First-principles data

[PBE] NaO₆YZr₂ (Amm2), at p = 1.5 GPa: average volume per atom = 14.1 Å3/atom
[PBEsol] N₅NbTi₂Zr₂ (C2/m), (001) in-plane biaxial strain of -2%: average volume per atom = 10.3 Å3/atom